Calculated properties

We ran rVV10 on BaPbAsCl (space group Pmm2) (remark: without LO-TO splitting) and found that its top optical phonon is 156 cm⁻¹. We ran PET-OMat-S (machine-learned potential) on InGa4As3Sb2 (space group R3m) (remark: without LO-TO splitting) and found that its top optical phonon is 244 cm⁻¹.